Simulation summary

When Rb3BiO3 in P213 is calculated with r2SCAN (remark: signs depend on the cell's orientation), the ions' part of the Pockels coefficient (r41) is -0.13 pm/V.

When orthorhombic Sr$_2$InGaS$_5$ in Cmc2$_1$ is calculated with r2SCAN, the highest polar longitudinal frequency is 401 cm-1.

When p-type conduction in tetragonal bismuth tungstate (Bi$_2$WO$_6$) in P4$_2$/mnm is calculated with r2SCAN + spin-orbit coupling, the highest power factor over relaxation time (300 K) is 19 ×10¹⁰ W/(m K² s), the highest power factor over relaxation time (600 K) is 47 ×10¹⁰ W/(m K² s) and the highest power factor over relaxation time (900 K) is 67 ×10¹⁰ W/(m K² s).

We ran HSE06 on monoclinic Ba(O$_2$)$_3$ in C2/c and found that its electronic permittivity is 4.59, its refractive index is 2.14, its birefringence is 1.009, its reflectance below the gap is 0.132 and its electronic polarisability is 16.3 Å³ per formula unit.

When orthorhombic chromium disilicide (CrSi$_2$) in Fddd is calculated with r2SCAN, the mean on site force constant (Cr) is 294 N/m and the mean on site force constant (Si) is 209 N/m.

We ran r2SCAN + spin-orbit coupling on p-type conduction in hexagonal zinc telluride (ZnTe) in P6$_3$mc and found that its Seebeck coefficient at 600 K (doping 1e+18 per cm³) is 543 μV/K, its Seebeck coefficient at 600 K (doping 1e+19 per cm³) is 346 μV/K, its Seebeck coefficient at 600 K (doping 1e+20 per cm³) is 164 μV/K and its Seebeck coefficient at 600 K (doping 1e+21 per cm³) is 50 μV/K.

We ran r2SCAN on hexagonal NbMnSi in P$\bar{6}$2m (remark: without LO-TO splitting) and found that its highest zone-center phonon is 438 cm-1.

We ran r2SCAN+rVV10 on rhombohedral TlNdTe$_2$ in R$\bar{3}$m and found that its mean on site force constant (Tl) is 25 N/m, its mean on site force constant (Nd) is 90 N/m and its mean on site force constant (Te) is 68 N/m.

We ran r2SCAN on Dy2CuB8O16 in P21/c (at 300 K) and found that its lattice thermal conductivity is 4.1 W/(m K), its isotopically pure lattice thermal conductivity is 4.2 W/(m K), its lattice thermal conductivity in 100 nm grains is 3.3 W/(m K), its lattice thermal diffusivity is 1.7 mm²/s, its isochoric heat capacity is 2.40 MJ/(m³ K) and its heat capacity weighted anharmonic linewidth percent of frequency is 1.8.

When orthorhombic YAlGeO$_5$ in Pbam is calculated with r2SCAN, the highest phonon frequency is 885 cm-1, the mean phonon frequency is 426 cm-1, the Debye temperature of the mean phonon frequency is 817 K, the widest phonon gap is 0 cm-1, the zero point energy is 79.2 meV/atom and the isochoric specific heat at 298 K is 0.521 J/(g K).

We ran r2SCAN on KErW2O8 in C2/c (at 600 K) and found that its median free path (heat carriers) is 4.6 nm, its median speed (heat carriers) is 2.3 km/s and its median lifetime (heat carriers) is 2.3 ps.

We ran HSE06 on monoclinic Ba$_2$CoSi$_2$O$_7$ and found that its electronic permittivity is 2.95, its refractive index is 1.72, its birefringence is 0.025, its reflectance below the gap is 0.070 and its electronic polarisability is 16.9 Å³ per formula unit.

When holes in Sr2Cu2ZnO2Se2 in I4/mmm is calculated with HSE06 + spin-orbit coupling, the Seebeck coefficient at 900 K (doping 1e+18 per cm³) is 710 μV/K, the Seebeck coefficient at 900 K (doping 1e+19 per cm³) is 512 μV/K, the Seebeck coefficient at 900 K (doping 1e+20 per cm³) is 318 μV/K and the Seebeck coefficient at 900 K (doping 1e+21 per cm³) is 142 μV/K.

When germanium (Ge) (300 K) is calculated with r2SCAN, the cubic forces at classical thermal displacements percent of harmonic is 15, the four phonon percent of heat carrying phonons scattering is 9 and the tunnelling percent of conductivity is 0.00.

We ran r2SCAN on monoclinic Pb$_4$TiO$_6$ in Cc and found that its refractive indices for light polarised (along b) is 2.191, its refractive indices for light polarised (at θ = 55° from z and φ = 180° from x) is 2.277 and its refractive indices for light polarised (at θ = 35° from z and φ = 0° from x) is 2.298.

We ran r2SCAN + spin-orbit coupling on triclinic BaAg$_2$SnSe$_3$S in P1 (remark: The undoped crystal's own electrons and holes change the coefficient by 10 μV/K or more up to 10¹⁸ per cm³ at 600 K and up to 10¹⁹ at 900 K, and the second set's often at heavier doping and lower temperature too. Those values hang on the gap, and on giving electrons and holes the same relaxation time. r2SCAN usually makes a gap too narrow. HSE06 gives these bands a gap of 0.98 eV) and found that its undoped conductivity over relaxation time (300 K) is 4.4e-05 ×10¹⁸ per Ω m s, its undoped conductivity over relaxation time (600 K) is 0.017 ×10¹⁸ per Ω m s and its undoped conductivity over relaxation time (900 K) is 0.16 ×10¹⁸ per Ω m s.

We ran HSE06 + spin-orbit coupling on holes in LaYZn2As2O2 in P4mm and found that its Seebeck coefficient at 300 K (doping 1e+18 per cm³) is 456 μV/K, its Seebeck coefficient at 300 K (doping 1e+19 per cm³) is 274 μV/K, its Seebeck coefficient at 300 K (doping 1e+20 per cm³) is 148 μV/K and its Seebeck coefficient at 300 K (doping 1e+21 per cm³) is 49 μV/K.

When tetragonal manganese(II) hexafluoroarsenate (Mn(AsF$_6$)$_2$) in I$\bar{4}$2d is calculated with r2SCAN+U, the highest phonon frequency is 775 cm-1, the highest longitudinal phonon frequency at gamma is 775 cm-1, the mean phonon frequency is 338 cm-1, the Debye temperature of the mean phonon frequency is 649 K, the widest phonon gap is 94 cm-1 and the zero point energy is 62.9 meV/atom.

When monoclinic Ag$_3$F$_5$ in C2/m is calculated with r2SCAN (remark: has imaginary modes; may be too low, without LO-TO splitting), the highest phonon frequency is 478 cm-1.

We ran r2SCAN+rVV10 and r2SCAN on monoclinic CdZnTe$_2$ in Cm and found that its strongest infrared line is 151 cm-1, its strongest infrared line's intensity is 93.8 km/mol, its total infrared intensity is 523 km/mol and its highest polar longitudinal frequency is 196 cm-1.

When Ti2MnNiO6 in R3, #146 is calculated with r2SCAN+U and HSE06, the elastic constant (C15) is 6.5 GPa.

We ran r2SCAN on Sr2ZnS3 in Pnma (at 300 K) and found that its median speed (heat carriers along the best direction) is 1.7 km/s and its median lifetime (heat carriers along the best direction) is 6.3 ps.

When monoclinic C$_4$H$_7$KO$_6$ in Cc is calculated with r2SCAN+rVV10 (remark: without LO-TO splitting), the highest zone-center phonon is 3491 cm-1.

In experiments on SnTe (Fm-3m), the thermal conductivity is 9.1 W/(m K) (300 K). When SnTe in R3m (at 300 K) is calculated with r2SCAN+rVV10 (remark: These force constants put the top of the spectrum at 143 cm⁻¹, where frozen waves give 133, so the fit is doubtful), the lattice thermal conductivity is 2.5 W/(m K), the isotopically pure lattice thermal conductivity is 2.6 W/(m K), the lattice thermal conductivity in 100 nm grains is 2.3 W/(m K), the lattice thermal diffusivity is 2.0 mm²/s, the isochoric heat capacity is 1.28 MJ/(m³ K) and the heat capacity weighted anharmonic linewidth percent of frequency is 3.3.